Computed values

When aluminum-site palladium in sapphire (alumina) (charge -1, spin 1, about C3 symmetry, nucleus: Al with 6 O at 1.79 to 2.01 Å, 3.22 Å from the atom with the most spin, mean of 3 alike) is calculated with DD-PBE0 on HSE06 geometries, the aluminum-27 nuclear quadrupole coupling eQV_zz/h is -5.05 MHz and the Voronoi atomic spin population ρ is 0.000 electrons.